Computed values

WMoN2 [Cc] | r²SCAN | calculated band gap 0.0 eV
Sb2 Se2 Te1 [R-3m], biaxially strained by +2% in the (0001) plane, cell otherwise fixed | PBE+D3(BJ) | calculated band gap 0.2 eV